Calculations on Sb$_{Te}$ in a sheet of ordered MoS$_{0.5}$SeTe$_{0.5}$ (x_Sb = 12.5%) with r²SCAN yield a calculated max. energy gap near E$_F$ of 0.986 eV and a calculated E$_{LUMO}$ − E$_{HOMO}$ of 0.281 eV. With HSEsol, we obtain for the (10-10) surface of LuRe2 in P63/mmc (13.8 Å film) (remark: doubtful: it includes the strain energy of another functional's geometry) a surface energy of 2.62 J m⁻². Calculations on CoCu in #156 with LDA+SOC yield an electronic density of states near the Fermi level (within about 0.4 eV) of 0.816 states/eV per atom, a largest local magnetic moment (spin contribution) of 1.585 μ_B and a maximum magnitude of the site-projected orbital moment of 0.075 μ_B. Calculations on HfZrAg in P4/mmm with r²SCAN yield a lattice constant a of 3.235 Å, a c-axis length of 11.97 Å, a ρ$_{calc}$ of 10.01 g/cc, a mean NN distance of 3.012 Å and a minimum distance between any two atoms of 2.993 Å. Calculations on Si substituting for O (4-fold site) in post-perovskite MgGeO3 in Cmcm (1 in 30) with rSCAN (remark: doubtful: it includes the strain energy of another functional's geometry) yield an energy of substitution of 8.92 eV. With LDA, we obtain for the (010) ordered Hg$_{0.4}$Zn$_{0.6}$Te surface in #8 (8.8 Å thick layer) a valence band maximum below the vacuum level of 5.25 eV. Calculations on the (11$\bar{2}$0) NbW$_2$AlN$_4$ surface in #156 (4.5 Å thick layer) with HSE06 yield a calculated smallest valence-to-conduction band gap at the same k-point of 0.261 eV. With LDA, we obtain for the (101) LaYAu$_4$ surface in #123 (10.4 Å thick layer) a work function φ of 4.61 eV.